DFT (PBE) predicts that ordered Sn₀.₅Ge₀.₅ (space group P6₃mc, #186) (at 1 GPa) has a density of states at the Fermi level of 0.018 states/eV per atom.
optB88-vdW predicts that K₂HgBiF₆ (space group Fm-3m, #225) has a density of states at the Fermi level of 0.327 states/eV per atom.
DFT (PBEsol) gives RuIrGa₂ (space group P4/mmm, #123) a density of states at the Fermi level of 0.357 states/eV per atom and a mean Fermi velocity of 6.426 10⁵ m/s.
RPBE predicts that Ta5Nb (space group P2/m) (+2.4% uniaxial strain along [001]) has a density of states at the Fermi level of 1.256 states/eV per atom.
DFT (PBE) predicts that Mn₃Pt (space group P6₃/mmc, #194) has a density of states at the Fermi level of 0.481 states/eV per atom.
WC gives manganese telluride (space group P6₃/mmc, #194) a density of states at the Fermi level of 1.000 states/eV per atom, a mean Fermi velocity of 2.843 10⁵ m/s, a spin polarisation near the Fermi level of -30.98 % and a largest spin moment on one atom of 1.946 μB. When MnTe (NiAs type, P63/mmc) is measured, the ordered moment is 5 μB (for Mn).
DFT (PBE) predicts that PtNiGeSi (space group Pmn2₁, #31) has a density of states at the Fermi level of 0.287 states/eV per atom.
DFT (LDA) predicts that IrMoO₄ (space group Cmmm, #65) (remark: not the ground state) has a density of states at the Fermi level of 0.526 states/eV per atom and a largest spin moment on one atom of 0.000 μB.
DFT (PBEsol) gives CuPdAgIn (space group F-43m, #216) a density of states at the Fermi level of 0.326 states/eV per atom, a mean Fermi velocity of 11.11 10⁵ m/s, an elastic constant C11 of 134.7 GPa, an elastic constant C12 of 138.9 GPa and an elastic constant C44 of 65.94 GPa.
DFT (PBEsol) gives palladium monosilicide (space group Pmmn, #59) a density of states at the Fermi level of 0.245 states/eV per atom and a mean Fermi velocity of 7.217 10⁵ m/s.
WC gives FeMoPBi (space group P3m1, #156) a density of states at the Fermi level of 0.885 states/eV per atom, a mean Fermi velocity of 2.515 10⁵ m/s, a spin polarisation near the Fermi level of -55.89 % and a largest spin moment on one atom of 1.391 μB.
DFT (PBEsol) predicts that nickel disilicide (space group I4/mmm, #139) has a density of states at the Fermi level of 0.569 states/eV per atom, a mean Fermi velocity of 6.314 10⁵ m/s and an energy relative to the fluorite structure of 373.2 meV/atom.
vdW-DF-C09 predicts that FeCoPtNi (space group Pmmm) has a density of states at the Fermi level of 0.718 states/eV per atom, a mean Fermi velocity of 3.710 10⁵ m/s, a spin polarisation near the Fermi level of -29.78 % and a largest spin moment on one atom of 2.755 μB.
rev-vdW-DF2 predicts that Ti₃S₄Se₂ (space group P-3m1, #164) has a density of states at the Fermi level of 0.175 states/eV per atom.
PBE+D3(BJ) predicts that WNbS2Te2 (space group P3m1) (on the lattice of WVS2Te2) has a density of states at the Fermi level of 1.004 states/eV per atom.
DFT (r2SCAN) gives PdPtGe₂ (space group P4mm, #99) (started as Pmm2) a density of states at the Fermi level of 0.150 states/eV per atom and an energy relative to the P4mm structure of 0.00 meV/atom.